* AlGeO3 [P-31m]: DD-r2SCANH with spin-orbit coupling calculated band-gap energy 6.65 eV